DFT results

indium bismuthide, (100)-oriented film, ~10 Å thick, outermost Bi replaced by As / DFT (PBEsol) / average DOS within approximately ±0.2 eV of the Fermi level 0.286 states/eV per atom
NbW<sub>2</sub>S<sub>4</sub>Se<sub>2</sub> (Cm, No. 8), nanosheet, 2 layers thick / r²SCAN+rVV10 / average DOS within approximately ±0.2 eV of the Fermi level 0.372 states/eV per atom
MnP-type nickel monosilicide / DFT (PBE) / average DOS within approximately ±0.2 eV of the Fermi level 0.285 states/eV per atom
HfRe<sub>2</sub> (10-10) (P6<sub>3</sub>/mmc, No. 194), 4.5-Å-thick slab / optB88-vdW / average DOS within approximately ±0.2 eV of the Fermi level 1.496 states/eV per atom